{"compound": "BiSbClF₇", "space_group": "P1̄, no. 2", "method": "r²SCAN+rVV10", "stabilization energy due to electron self-trapping [eV]": 1.44, "electron polaron level below the CBM [eV]": 3.24, "energy gain from electron self-localization on a metal or metalloid atom [eV]": 1.44}